Simulation summary

Formula, Case, Functional, Remark, Result
bare silicon (001) surface with a 2×1 reconstruction, "band of the P-H stretch of PH2 bonded to Si (2 modes per cell) at the reacting site after the step PH3(g) → PH2* + H* (at the two atoms of one dimer (bare Si and bare Si)), simulation cell of 2.4 nm²", PBEsol, the product may have lower forms, mean length of the stretching bonds 1.440 Å
formation of CH4* and Al* from Al(CH3)* and H* on Ru(10-11), -, rev-vdW-DF2, this method puts whole depositions too far uphill, reaction energy (each species adsorbed separately) 0.49 eV